orthorhombic Ti3Ta [Pmmn] was studied in r²SCAN, where its density equals 7.726 g/cm³, its mean distance to the nearest neighbour equals 2.771 Å, its lattice constant a equals 4.717 Å, its lattice constant b equals 5.631 Å, its lattice constant c equals 5.252 Å and its mean distance from Ta to its 12 nearest neighbours equals 2.921 Å.